First-principles data

[r2SCAN] β-Li3PO4 (space group Pmn2_1): vibrational contribution to the free energy at 50 K = 93 meV atom⁻¹, vibrational contribution to the free energy at 100 K = 92 meV atom⁻¹, vibrational contribution to the free energy at 200 K = 87 meV atom⁻¹, vibrational contribution to the free energy at 298 K = 77 meV atom⁻¹, vibrational contribution to the free energy at 600 K = 14 meV atom⁻¹, vibrational contribution to the free energy at 1000 K = -120 meV atom⁻¹
[r2SCAN] CsLi2BS3 (space group Pnma): vibrational contribution to the free energy at 50 K = 53 meV atom⁻¹, vibrational contribution to the free energy at 100 K = 49 meV atom⁻¹, vibrational contribution to the free energy at 200 K = 31 meV atom⁻¹, vibrational contribution to the free energy at 298 K = 6 meV atom⁻¹, vibrational contribution to the free energy at 600 K = -111 meV atom⁻¹, vibrational contribution to the free energy at 1000 K = -322 meV atom⁻¹
[r2SCAN] ZnPtTeO6 (space group P-31c): vibrational contribution to the free energy at 50 K = 73 meV atom⁻¹, vibrational contribution to the free energy at 100 K = 72 meV atom⁻¹, vibrational contribution to the free energy at 200 K = 63 meV atom⁻¹, vibrational contribution to the free energy at 298 K = 49 meV atom⁻¹, vibrational contribution to the free energy at 600 K = -32 meV atom⁻¹, vibrational contribution to the free energy at 1000 K = -192 meV atom⁻¹
[r2SCAN] CuSeO4 (space group P2_1/m): vibrational contribution to the free energy at 50 K = 72 meV atom⁻¹, vibrational contribution to the free energy at 100 K = 70 meV atom⁻¹, vibrational contribution to the free energy at 200 K = 60 meV atom⁻¹, vibrational contribution to the free energy at 298 K = 43 meV atom⁻¹, vibrational contribution to the free energy at 600 K = -44 meV atom⁻¹, vibrational contribution to the free energy at 1000 K = -214 meV atom⁻¹
[r2SCAN] PtSc6O12 (space group R-3): vibrational contribution to the free energy at 50 K = 67 meV atom⁻¹, vibrational contribution to the free energy at 100 K = 66 meV atom⁻¹, vibrational contribution to the free energy at 200 K = 58 meV atom⁻¹, vibrational contribution to the free energy at 298 K = 44 meV atom⁻¹, vibrational contribution to the free energy at 600 K = -38 meV atom⁻¹, vibrational contribution to the free energy at 1000 K = -201 meV atom⁻¹
[r2SCAN] Ba2Si (space group Pnma): vibrational contribution to the free energy at 50 K = 17 meV atom⁻¹, vibrational contribution to the free energy at 100 K = 8 meV atom⁻¹, vibrational contribution to the free energy at 200 K = -24 meV atom⁻¹, vibrational contribution to the free energy at 298 K = -67 meV atom⁻¹, vibrational contribution to the free energy at 600 K = -245 meV atom⁻¹, vibrational contribution to the free energy at 1000 K = -541 meV atom⁻¹
[r2SCAN] orthorhombic perovskite CaIrO3: vibrational contribution to the free energy at 50 K = 62 meV atom⁻¹, vibrational contribution to the free energy at 100 K = 61 meV atom⁻¹, vibrational contribution to the free energy at 200 K = 52 meV atom⁻¹, vibrational contribution to the free energy at 298 K = 35 meV atom⁻¹, vibrational contribution to the free energy at 600 K = -53 meV atom⁻¹, vibrational contribution to the free energy at 1000 K = -225 meV atom⁻¹
[r2SCAN] Ta2S3 (space group P6322): vibrational contribution to the free energy at 50 K = 47 meV atom⁻¹, vibrational contribution to the free energy at 100 K = 45 meV atom⁻¹, vibrational contribution to the free energy at 200 K = 33 meV atom⁻¹, vibrational contribution to the free energy at 298 K = 12 meV atom⁻¹, vibrational contribution to the free energy at 600 K = -94 meV atom⁻¹, vibrational contribution to the free energy at 1000 K = -291 meV atom⁻¹
[r2SCAN] Cu2O3 (space group Ia-3): vibrational contribution to the free energy at 50 K = 63 meV atom⁻¹, vibrational contribution to the free energy at 100 K = 62 meV atom⁻¹, vibrational contribution to the free energy at 200 K = 54 meV atom⁻¹, vibrational contribution to the free energy at 298 K = 37 meV atom⁻¹, vibrational contribution to the free energy at 600 K = -48 meV atom⁻¹, vibrational contribution to the free energy at 1000 K = -218 meV atom⁻¹
[r2SCAN] SrCrTeO6 (space group P312): vibrational contribution to the free energy at 50 K = 71 meV atom⁻¹, vibrational contribution to the free energy at 100 K = 70 meV atom⁻¹, vibrational contribution to the free energy at 200 K = 61 meV atom⁻¹, vibrational contribution to the free energy at 298 K = 45 meV atom⁻¹, vibrational contribution to the free energy at 600 K = -39 meV atom⁻¹, vibrational contribution to the free energy at 1000 K = -204 meV atom⁻¹
[r2SCAN] K2Zn3(SeO3)4 (space group C2/c): vibrational contribution to the free energy at 50 K = 60 meV atom⁻¹, vibrational contribution to the free energy at 100 K = 57 meV atom⁻¹, vibrational contribution to the free energy at 200 K = 42 meV atom⁻¹, vibrational contribution to the free energy at 298 K = 20 meV atom⁻¹, vibrational contribution to the free energy at 600 K = -86 meV atom⁻¹, vibrational contribution to the free energy at 1000 K = -281 meV atom⁻¹
[r²SCAN+rVV10] chalcostibite CuSbS2: vibrational contribution to the free energy at 50 K = 32 meV atom⁻¹, vibrational contribution to the free energy at 100 K = 28 meV atom⁻¹, vibrational contribution to the free energy at 200 K = 8 meV atom⁻¹, vibrational contribution to the free energy at 298 K = -23 meV atom⁻¹, vibrational contribution to the free energy at 600 K = -160 meV atom⁻¹, vibrational contribution to the free energy at 1000 K = -400 meV atom⁻¹